Formula, System, Functional, Remark, net Al gain per ALD cycle at a substrate temperature of 300 °C [atoms/nm²], net Sc gain per ALD cycle at a substrate temperature of 300 °C [atoms/nm²]
"thermal ALD, film: Al3Sc, starting surface: Al3Sc(111), mixed Al/Sc termination, pulse sequence: ScBr3, AlI3, H2", "doses: 10 Pa for 2 s then 100 Pa for 10 s then 100 Pa for 10 s, with 5 s purges", a mean-field microkinetic model on optB88-vdW//rev-vdW-DF2 (worse than guessing on published processes), "this model missed its lab check; no growth of Al3Sc; that may be false, as this functional puts deposition too far uphill; not yet steady; the outcome rests on a by-product's vapour pressure, which is very unsure", -0.16, -0.046